DFT results

Calculations on the fcc-Ir(111)/melt-quenched-TiN/fcc-Ir(111) stack with a barrier of about 10 Å (mean of 3 small samples, listed from the bottom up, close-packed rows parallel, the two leads aligned) with r2SCAN + Landauer transport (remark: this method missed its lab check on sharp joins of pure metals; a learned potential made the glass; the film is partly ordered) yield an area-normalized resistance of 4.96 fΩ m². Calculations on an O atom (bonded to 2 In and 2 Zn; 2.93 Å from the defect) at an O vacancy holding one H (charge +1; as H on metal; the missing O was bonded to 1 In and 3 Zn; nearest metals Zn at 1.8 Å, In at 2.1 Å, Zn at 2.4 Å, Zn at 2.4 Å and In at 3.6 Å) in amorphous In-Ga-Zn oxide (In:Ga:Zn = 5:1:6) with HSE06 on r2SCAN geometries (remark: such values missed their lab check; a learned potential made the glass) yield a nuclear quadrupole coupling constant C_Q of ¹⁷O of 1.21 MHz. With r2SCAN with half a core hole, we obtain for an O atom (neighbours Ga at 1.89 Å (which has 4 O), Zn at 1.91 Å (5 O), In at 2.11 Å (5 O), In at 2.29 Å (5 O)) in amorphous InGaZnO_x (In/Ga/Zn molar ratio 3/1/1) (no defects, quench #4, broadening = 1 eV, energy calibrated to expt. ZnO peak) (remark: not checked against measurements; a learned potential made the glass) an absorption cross-section at the only O K-edge peak of 1.44 Mb. With rev-vdW-DF2, we obtain for the AlH2I adsorbate on Cu(111) (remark: this method missed its lab check) a ΔE_ads (negative for stable adsorption) of -1.97 eV and a formation energy with Al(s), HI(g) and H2(g) as reference states of -2.02 eV.